We ran ωB97M-V//ωB97X-D3(BJ) on the gas-phase dissociative ionization e⁻ + Si(GeH3)(NMe2)3 → Si(NMe2)3 + GeH3⁺ + 2 e⁻ (remark: not checked against measurements) and found that its thermochemical reaction threshold ΔE(0 K) is 11.15 eV.
When the gas-phase dissociative ionization e⁻ + W(O)Et4 → W(O)Et3 + C2H5⁺ + 2 e⁻ is calculated with ωB97M-V//ωB97X-D3(BJ) (remark: not checked against measurements), the thermochemical reaction threshold ΔE(0 K) is 9.74 eV.
When the gas-phase dissociative ionization e⁻ + Ni(vtms)(CO)3 → Ni(vtms)(CO)2 + CO⁺ + 2 e⁻ (vtms: vinyltrimethylsilane) is calculated with r2SCAN-D4//ωB97X-D3(BJ) (remark: not checked against measurements), the thermochemical reaction threshold ΔE(0 K) is 14.77 eV.
We ran B2GP-PLYP-D3(BJ)//ωB97X-D3(BJ) on acac⁻ formation by DEA to gaseous Pd(NH2)(acac), with Pd(NH2) as the neutral co-fragment (acac: acetylacetonato) (remark: not checked against measurements) and found that its thermochemical reaction threshold ΔE(0 K) is 0.29 eV.
We ran r2SCAN-D4//ωB97X-D3(BJ) on the gas-phase dissociative electron attachment e⁻ + Sb(NEtMe)2(OH) → Sb(NEtMe)(OH)⁻ + NEtMe (remark: not checked against measurements) and found that its thermochemical reaction threshold ΔE(0 K) is 1.16 eV.
When the gas-phase dissociative electron attachment e⁻ + MnCp(CO)2(NH3) → MnCp(CO)2⁻ + NH3 is calculated with ωB97M-V//ωB97X-D3(BJ) (remark: not checked against measurements; the double hybrid and the other functionals disagree), the thermochemical reaction threshold ΔE(0 K) is -0.21 eV.
When the gas-phase dissociative ionization e⁻ + Cr(CO)4(NMe3) → Cr(CO)4 + NMe3⁺ + 2 e⁻ is calculated with PBE0-D3(BJ)//ωB97X-D3(BJ) (remark: not checked against measurements), the thermochemical reaction threshold ΔE(0 K) is 9.06 eV.
We ran ωB97M-V//ωB97X-D3(BJ) on the gas-phase ion-pair formation e⁻ + V(NtBu)F3 → VF3⁻ + NtBu⁺ (rearranged) + e⁻ (remark: not checked against measurements) and found that its thermochemical reaction threshold ΔE(0 K) is 7.56 eV.
When the gas-phase dissociative ionization e⁻ + ScCl3(thf) → ScCl3 + THF⁺ + 2 e⁻ (thf: tetrahydrofuran) is calculated with ωB97M-V//ωB97X-D3(BJ) (remark: not checked against measurements), the thermochemical reaction threshold ΔE(0 K) is 10.89 eV.
We ran r2SCAN-D4//ωB97X-D3(BJ) on the gas-phase dissociative ionization e⁻ + SiCl3(iPr-amd) → SiCl3 + iPr-amd⁺ (rearranged) + 2 e⁻ (iPr-amd: N,N'-diisopropylacetamidinato) (remark: not checked against measurements) and found that its thermochemical reaction threshold ΔE(0 K) is 9.58 eV.
We ran ωB97M-V//ωB97X-D3(BJ) on the gas-phase dissociative electron attachment e⁻ + MgCp(tBu) → MgCp + tBu⁻ (remark: not checked against measurements) and found that its thermochemical reaction threshold ΔE(0 K) is 2.33 eV.
When the gas-phase dissociative electron attachment e⁻ + CrCp(OH) → CrCp + OH⁻ is calculated with B2GP-PLYP-D3(BJ)//ωB97X-D3(BJ) (remark: not checked against measurements), the thermochemical reaction threshold ΔE(0 K) is 2.68 eV.
We ran r2SCAN-D4//ωB97X-D3(BJ) on the gas-phase dissociative electron attachment e⁻ + Ti(vinyl)(NMe2)3 → Ti(vinyl)(NMe2)2 + NMe2⁻ (remark: not checked against measurements) and found that its thermochemical reaction threshold ΔE(0 K) is 2.95 eV.
We ran PBE0-D3(BJ)//ωB97X-D3(BJ) on the electron-impact appearance of MoCl5⁺ from gaseous MoCl5(py), with neutral py and 2 e⁻ as co-products (py: pyridine) (remark: not checked against measurements) and found that its thermochemical reaction threshold ΔE(0 K) is 10.29 eV.
We ran B2GP-PLYP-D3(BJ)//ωB97X-D3(BJ) on the gas-phase dissociative ionization e⁻ + LaPhCl2 → LaPhCl⁺ + Cl + 2 e⁻ (remark: not checked against measurements) and found that its thermochemical reaction threshold ΔE(0 K) is 10.62 eV.
We ran ωB97M-V//ωB97X-D3(BJ) on the gas-phase ion-pair formation e⁻ + ReO2(NMe2) → ReO2⁻ + NMe2⁺ (rearranged) + e⁻ (remark: not checked against measurements) and found that its thermochemical reaction threshold ΔE(0 K) is 7.60 eV.